Calculated properties

When F at the Σ9 symmetric tilt grain boundary with [1-10] tilt axis and (221) habit plane in fcc Rh (one solute atom per 0.87 nm²) is calculated with RPBE (remark: the same calculation in r2SCAN missed its lab check), the segregation energy from a substitutional site in bulk Rh (negative if bound) (most stable site) is -1.15 eV.